We ran r²SCAN+rVV10 shifted to the HSE06 gap on MgHgSe2 (Pmn21) and found that its computed onset above band gap is 0.07 eV, its onset of direct absorption at 10 per μm is 2.54 eV, its direct absorption at 589 nm is 6.7 per μm and its efficiency of an ideal solar cell 0.5 μm thick by direct absorption is 30.1 %.
We ran r²SCAN+rVV10 on CdAg2SiTe2Se2 (No. 5) and found that its distance to the next valence band is 0.01 eV.
We ran DFT (r2SCAN) on Ga8Mn4Y (No. 139) and found that its states at the Fermi level per eV per atom of its element (Y 4d) is 0.49, its states at the Fermi level per eV per atom of its element (Mn 3d) is 0.74, its states at the Fermi level per eV per atom of its element (Ga 4s) is 0.051 and its states at the Fermi level per eV per atom of its element (Ga 4p) is 0.20.
We ran r²SCAN+rVV10 on Bi2NiLa6 (No. 189) and found that its states at the Fermi level per eV per atom of its element (La 5d) is 0.86, its states at the Fermi level per eV per atom of its element (La 4f) is 0.085, its states at the Fermi level per eV per atom of its element (Ni 3d) is 0.26, its states at the Fermi level per eV per atom of its element (Bi 6s) is 0.014 and its states at the Fermi level per eV per atom of its element (Bi 6p) is 0.11.
We ran r²SCAN+rVV10 on NpO2Cl (P21/m) and found that its energy above hull is 36 meV/atom, its cohesive energy is 5.85 eV/atom, its density is 6.75 g/cm³ and its formation energy with spin-orbit coupling is -2.906 eV/atom.
When TlCoIrCl6 (C2) is calculated with r²SCAN+U+rVV10, the field gradient Vzz (Tl) is -9.03 ×10²¹ V/m², the field gradient's asymmetry (Tl) is 0.02, the field gradient Vzz (Co) is 8.64 ×10²¹ V/m², the field gradient's asymmetry (Co) is 0.04, the quadrupole coupling size (Co) is 87.7 MHz and the highest NQR line (Co) is 18.8 MHz.
When Ga12Zn6Au (No. 148) is calculated with DFT (r2SCAN), the electrons per atom (filled shells, Ga 4p) is 2.3 and the band centre from the Fermi level (filled shells, Ga 4p) is -3.93 eV.
When C16H15N3O5 (No. 2) is calculated with r²SCAN+rVV10, the energy of formation is -0.17 eV/atom.
We ran DFT (r2SCAN) on ordered Mg0.5Zn0.5Zr3 (No. 123) and found that its mean Bader basin volume (Mg) is 6.6 Å³, its mean Bader basin volume (Zr) is 23.7 Å³ and its mean Bader basin volume (Zn) is 23.0 Å³.
We ran DFT (r2SCAN) on InAu4Ag3Ba2 (No. 115) and found that its unscreened plasma energy of free electrons is 4.14 eV, its least unscreened plasma energy over polarisations is 2.74 eV, its lowest plasmon is 7.49 eV, its plasmonic quality −ε1/ε2 at 633 nm is 0.61, its sunlight absorbed by an opaque piece is 37 % and its daylight through a 10 nm film is 31 %.
When La5CTe4 (I4) is calculated with r²SCAN+rVV10, the reflectance (450 nm) is 26 %, the reflectance (550 nm) is 24 %, the reflectance (633 nm) is 23 % and the reflectance (650 nm) is 23 %.
When NaCdScF6 (P42nm) is calculated with DFT (r2SCAN), the electron mass (in the ab plane) is 0.70 m_e and the electron mass (along c) is 0.69 m_e.
When TlSn2Br6 (C2/m) is calculated with r²SCAN+rVV10, the states at Fermi level with spin-orbit coupling is 0.13 per eV per atom.
When ZnCa2P2 (No. 14) is calculated with DFT (r2SCAN), the mean Bader charge (Ca) is 1.44 e, the mean Bader charge (Zn) is 0.45 e and the mean Bader charge (P) is -1.66 e.
When Tl2BaSn2S4 (C2/m) is calculated with hybrid DFT (HSE06), the computed least direct gap is 0.85 eV, the computed band gap with spin-orbit coupling is 0.70 eV and the computed least direct gap with spin-orbit coupling is 0.73 eV.
We ran hybrid DFT (HSE06) on RbMgMnBr5 (C2/c) and found that its computed least direct gap is 4.83 eV.